Calculated properties

Crystal & Space group & Theory & Result \\
\hline
TlBa$_8$InSb$_6$O$_{24}$ & I-4m2 & r²SCAN+rVV10 & computed band gap 0.40 eV \\
Zr$_2$B$_2$N & P-6m2 & r2SCAN meta-GGA & resistivity at 300 K of a square wire 8 nm wide in r2SCAN 39.5 μΩ cm \\
VCo$_3$ & Pm-3m & r2SCAN meta-GGA & energy of formation -0.04 eV per atom \\
Ta$_6$InSn & Pm-3 & r²SCAN, with independent particles & film's extinction coefficient k at 193 nm 2.19; film's refractive index n at 193 nm 1.82; thickness for an optical density of 3 at 193 nm 49 nm \\
SrZnAl$_3$ & I4mm & r2SCAN meta-GGA & energy of formation -0.32 eV per atom \\
CuSe & F-43m & r2SCAN meta-GGA & bulk modulus 78 GPa \\
La2Lu6Ga & I4/mmm & r2SCAN meta-GGA & lowest optical vibration 33 cm⁻¹; highest vibration at Γ, without the longitudinal shift 130 cm⁻¹; frequency of La in step with its own copies 64 cm⁻¹ \\
Sc2CO & R-3m & r2SCAN meta-GGA & volume 12.0 Å³ per atom \\